| compound | system | theory | Si-Si distance at the transition state (a bond that the reaction forms, shorter of two) [Å] | Si-Si distance at the transition state (a bond that the reaction forms, longer of two) [Å] | TS bond length of the Si–Si bond that is cleaved [Å] | lower bound on the imaginary mode frequency at the first-order saddle point [cm⁻¹] |
|---|---|---|---|---|---|---|
| bare Si(001)-(2×1) surface, biaxial strain +1.5% | reaction Si2H6(g) → SiH3* + SiH3* (dissociative adsorption; the two halves go to the two atoms of one dimer) at whichever two nearby dimer atoms give the lowest path (bare Si and bare Si), 2.44 nm² slab cell | r²SCAN+rVV10 | 2.54 | 2.84 | 2.54 | 258 |